Computed values

Q: What does SevenNet-0 (machine-learned potential) give for orthorhombic YSc₂InN₄ (Pmm2) (+2.4% isotropic strain within the (001) plane)?
A: The strain energy is 15.54 meV per atom and the mean in-plane stress σ_∥ (positive = tensile) is 8.049 GPa.

Task: estimate the HSE06@PBE result for Sr3HfZr2O9 (P4/mmm).
Answer: calculated minimum vertical band gap 5.610 eV

Task: estimate the SevenNet-0 (machine-learned potential) result for tetragonal Ag₄FCl₃ (P4/mmm) (+1% isotropic strain within the (110) plane).
Answer: volume 21 Å³ per atom

Task: estimate the PBEsol result for monoclinic Co₄Ag (C2) (+2.25% shear, axes [100] and [010]).
Answer: nearest-neighbor distance averaged over all atoms 2.393 Å, shortest Co–neighbor distance in the first coordination shell 2.345 Å and longest Co–neighbour distance in the first coordination sphere 3.003 Å

Task: estimate the MACE-MPA-0 (machine-learned potential) result for tetragonal La₂MnSiO₆ (P4/mmm).
Answer: C44 39.25 GPa, Poisson's ratio (Hill) 0.328, polycrystalline longitudinal sound velocity 6.115 km/s, isotropic aggregate V_S 3.096 km/s and Debye temperature derived from elastic moduli 454.1 K

Q: What does PBEsol give for FeIrMn2 (Fm-3m)?
A: The net magnetization is 1.8 μB per atom.

Task: estimate the PBE result for rhombohedral magnesium titanate (MgTiO₃) (R3̄) (with the lattice vectors of MgSnO₃) (remark: doubtful).
Answer: orientationally averaged effective hole mass (harmonic average) 2.240 mₑ

Task: estimate the r2SCAN result for rhombohedral Bi₂TiAlO₆ (R3).
Answer: density ρ 8.265 g cm⁻³, nearest-neighbor distance averaged over all atoms 1.993 Å, unit-cell parameter a 5.547 Å, c-axis length 13.32 Å and ⟨d⟩ from the Ti site to its 6 NNs 2.045 Å

Task: estimate the r2SCAN result for orthorhombic YbSi (Cmcm) (+3% isotropic strain within the (100) plane).
Answer: N(E) within ~0.2 eV of E_F 0.317 states/eV per atom, strain energy 15.58 meV per atom and mean in-plane stress σ_∥ (positive = tensile) 3.471 GPa

Task: estimate the PBE result for monoclinic ordered Sn₀.₅Ge₀.₅O₂ (P2₁/c).
Answer: min. optical phonon freq. at Γ (imag. as negative) 128.2 cm⁻¹

Q: What does PBEsol give for hexagonal titanium monosulfide (TiS) (P6₃/mmc) (ε_[0001] = -1.6%, uniaxial)?
A: The mean strain normal to the load axis is 0.571 %.

Q: What does PBE+U give for trigonal CrVO₂F₄ (P3₁)?
A: The volume is 13 Å³ per atom.